crystal  symmetry  system  method  remark  result
amorphous mixed oxide of indium, gallium and zinc in the atomic proportions 1:3:2  -  Ga atom (bonded to 6 O at 1.91 to 2.34 Å), no defects, quench #1  LAK on r²SCAN geometries  such values missed their lab check; a learned potential made the glass  ⁷¹Ga quadrupole coupling C_Q (eQV_zz/h) 19.7 MHz
ion-pair production in the gas phase (e + GeH4 → GeH3⁺ + H⁻ + e)  -  -  r²SCAN-D4//ωB97X-D3(BJ)  not checked against measurements  thermochemical threshold E_th(0 K) 10.95 eV
tetragonal LaNiAsO  P4/nmm  crystal structure from r2SCAN  HSE06  -  G/A (ballistic) across (001) 0.0385 ×10¹⁵ S/m²; G/A (ballistic) across (100) 0.546 ×10¹⁵ S/m²; G/A (ballistic) across (110) 0.502 ×10¹⁵ S/m²; G/A (ballistic) across (101) 0.489 ×10¹⁵ S/m²; G/A (ballistic) across (111) 0.474 ×10¹⁵ S/m²
amorphous Ga2O3  -  Ga atom (bonded to 4 O and 1 H; to 5 O without the defect; 1.93 Å from the defect) at an O vacancy holding one H (charge -1; as H on metal; the missing O was bonded to 3 Ga; nearest metals Ga at 1.3 Å, Ga at 1.6 Å, Ga at 2.6 Å, Ga at 3.5 Å and Ga at 3.5 Å)  HSE06 on r²SCAN geometries  such values missed their lab check; a learned potential made the glass; metals trap two of the electrons, and in HSE06 such forms are almost never as stable as charge +1  ⁷¹Ga quadrupole coupling C_Q (eQV_zz/h) -21.4 MHz